DFT results

* P_Ru defect 4.4 Å below the Ru(10-11) surface: rev-vdW-DF2 (remark: this method missed its lab check on pure metals) energy change on replacing one ruthenium atom with phosphorus drawn from gaseous PH$_3$ less 3/2 H$_2$, the removed atom going to solid ruthenium 0.20 eV
* Mg_Mo defect 2.5 Å below the Mo(111) surface: BEEF-vdW on rescaled rev-vdW-DF2 geometries (remark: the same calculation in rev-vdW-DF2 missed its lab check on pure metals) energy to replace one molybdenum atom with magnesium using the elemental solids as reservoirs 1.28 eV, energy of segregation from the corresponding site 5.2 Å deep to this site (negative if favorable) 0.01 eV
* Ag in place of one Mo atom 4.6 Å below the Si-terminated hexagonal MoSi2(10-11) surface: rev-vdW-DF2 (remark: this method missed its lab check on pure metals) energy to replace one molybdenum atom with silver using the elemental solids as reservoirs 3.34 eV
* substitutional Mg at a lattice site 1.7 Å below the ferromagnetic Ni(100) surface: rev-vdW-DF2 (remark: this method missed its lab check on pure metals) Mg-for-Ni substitutional energy E$_{subst}$ (reference states: pure solid Mg, pure ferromagnetic solid Ni) -0.15 eV, energy of segregation from the corresponding site 5.2 Å deep to this site (negative if favorable) 0.04 eV